[r²SCAN ΔSCF on r²SCAN+rVV10 geometries] hydroxylated α-Al2O3(0001) (15.3 bridging OH/nm²), surface Al atom (bonded to 5 O; 1.4 Å below the adsorbate-free surface's top heavy atom) beside the adsorbed product of the step O-H* + WCl5 → O-WCl4* + HCl, coverage 0.73 per nm² (remark: its lab check passed, but had no case like this; its calibration, in a metal, may not carry over; the product may have lower forms): Al 2p3/2 core ionization energy (relative to the vacuum level of the surface with no adsorbate, calibrated using one experimental peak) = 78.03 eV